Calculated properties

KYbBr3 (Pm-3m), +1.5% biaxial strain in the (111) plane, other dimensions held by HSE06 (remark: 4f levels left out) => computed bandgap 5.01 eV
Cu₂La₃Zn₄ (C2/m) by r2SCAN => ΔH_f -0.30 eV/atom
ordered Cd₂Mg₀.₅Hg₀.₅BeTe₄ (Imm2), strained +1.2% in shear between [001] and [010] by r2SCAN => electron effective mass m* 0.13 m_0
ordered Cd₀.₂Mg₀.₈S₀.₄Se₀.₆ (I4̄m2) by PBEsol => elastic modulus C33 60.53 GPa, elastic modulus C44 24.00 GPa, VRH Poisson's ratio 0.362, isotropic aggregate V_P 4.675 km s⁻¹, speed of sound (shear waves, polycrystal) 2.177 km s⁻¹, Debye temperature Θ_D from the average sound velocity 249.5 K
Cr₃V₂ (I4/mmm), biaxial ε_∥ = -2%, (001) plane by r²SCAN-L => density of electronic states g(E) within roughly 0.2 eV on either side of the Fermi level 0.665 states/eV per atom, strain energy per atom 15.44 meV/atom, mean in-plane stress σ_∥ (positive = tensile) -10.27 GPa
Cr₆InP (Pm3̄) by r2SCAN (remark: doubtful) => bulk modulus K 200 GPa
delta-O₅PV by r²SCAN+D3(BJ) => hole eff. mass (directional harmonic avg.) 4.377 m_0
LaO₂ (Fm3̄m) by PBEsol (remark: doubtful: a missing or small moment may come from starting with too little spin, or none) => density of electronic states g(E) within roughly 0.2 eV on either side of the Fermi level 1.787 states/eV per atom, average v_F 1.739 10⁵ m/s, energy relative to the C2/m phase 300.9 meV/atom
ordered In₀.₆Al₀.₄P₀.₆Sb₀.₄ (Imm2), +1% [100] uniaxial strain, lateral dimensions fixed by r2SCAN => mean distance to the closest neighbouring atom 2.559 Å, minimum first-shell distance around Al 2.440 Å, maximum distance from Al to its first-shell neighbors 2.650 Å
FeIr₄SnZn₂ (P4/mmm) by LDA => frequency of the lowest Γ-point optical mode (negative values denote imaginary frequencies) 73.61 1/cm
AgGeLiN₂ (P4̄m2) by SevenNet-l3i5 (machine-learned potential) => frequency of the lowest Γ-point optical mode (negative values denote imaginary frequencies) -42.63 1/cm
N (Pa-3) by rev-vdW-DF2 => median photon energy hν for optical transitions 11.09 eV
Fe₇Ga (I4/mmm), in the Fe₇Sn lattice by r2SCAN => magnetic moment 2.32 μ_B/atom
C₁₆H₄Br₄N₄ (P1̄), biaxial ε_∥ = +2.4%, (100) plane by HSE06+D3 => computed bandgap 2.35 eV
F₆SiSr (R3̄) by LDA => ΔH_f -3.95 eV/atom
MoO₆W₂ (P3̄1m) by r2SCAN => cell volume per atom 10.9 A^3/atom
C₄H₃Cl₂NS (P2₁/c) by LDA => hole eff. mass (directional harmonic avg.) 2.638 m_0
AcBiCd₂O₆ (R3), ordered, space group R3, 71% unlike pairs by mBJ => computed bandgap 2.40 eV
Hf₃In₃Ti₂ (Immm), strained +2.4% in shear between [001] and [100] by HSE06 => computed bandgap 0.00 eV
WC-type ZrSe (P-6m2) by PBEsol => elastic modulus C33 253.4 GPa, elastic modulus C44 132.3 GPa, VRH Poisson's ratio 0.247, isotropic aggregate V_P 5.724 km s⁻¹, speed of sound (shear waves, polycrystal) 3.317 km s⁻¹, Debye temperature Θ_D from the average sound velocity 407.5 K
B₄Cr₂InV (Pmmm) by PBEsol => Debye temperature Θ_D from the average sound velocity 649.5 K
MnOsSi₂ (P2₁), pressure: 6 GPa by PBEsol => cell volume per atom 12.0 A^3/atom
Ag₂Nb (P6/mmm), in the NbCu₂ lattice by HSE06 => computed bandgap 0.00 eV
SiGe (P-6m2), +1.5% biaxial strain in the (10-10) plane, other dimensions held by HSE06 => computed bandgap 1.01 eV [measured: Si0.5Ge0.5 (alloy, amorphous): optical gap 1.45 eV (film, hydrogenated a-Si,Ge:H, about 50 at.% Ge, glow discharge, Tauc plot)]